At the rev-vdW-DF2 level, the step RuCl₄(ad) + Al(ad) → RuCl₃(ad) + AlCl(ad) on the Al/Ru termination of RuAl(110) shows a Ru-Cl distance in the transition state (breaking bond) of 2.66 Å, a Cl-Al distance in the transition state (forming bond) of 2.54 Å, a magnitude of the transition state's imaginary frequency (rigid slab) of 101 cm-1, a net Bader charge on the adsorbate in the transition state of -0.99 e and a zero-point correction to the forward barrier of -0.05 eV.